monoclinic Ir1 Si2 [C2/m] | r2SCAN | average volume per atom 15 A^3/atom
triclinic Cu1 K1 S1 Se3 Ti1 Zn1 [P1] | r2SCAN | average volume per atom 28 A^3/atom
cubic K4 Li25 [I-43m] | r2SCAN | average volume per atom 28 A^3/atom
triclinic Ag1 Cl3 Ga1 H2 Si3 [P-1] | r2SCAN | average volume per atom 21 A^3/atom
orthorhombic O48 Sn1 Sr15 Ti16 [Fmm2], NSP calculation | HSE06 | average volume per atom 12 A^3/atom
hexagonal ordered KTa0.5Nb0.5Te2 [P-6m2] | r2SCAN+rVV10 | average volume per atom 28 A^3/atom
triclinic Hf5 O19 W3 [P-1] | r2SCAN | average volume per atom 12 A^3/atom
TiGe [Pnma] | r2SCAN | average volume per atom 16 A^3/atom
triclinic Ba3 O16 Rb5 Sb3 W1 [P1] | r2SCAN | average volume per atom 20 A^3/atom
monoclinic Ge1 Rb12 S24 Zn17 [C2] | r2SCAN | average volume per atom 24 A^3/atom
3R-MoSe2 | r2SCAN+rVV10 | average volume per atom 21 A^3/atom
Mg3In2O6 [C2/m] | r2SCAN | average volume per atom 11 A^3/atom